Simulation summary

crystal & symmetry & system & theory & volume per atom [A^3/atom] \\
\hline
cobalt cadmium carbide (Co3Cd2C) & P4_332 & - & DFT-PBE & 12 \\
Ti5V2C2N5 & R3m & +3% biaxial strain in the (0001) plane & DFT (r2SCAN) & 10 \\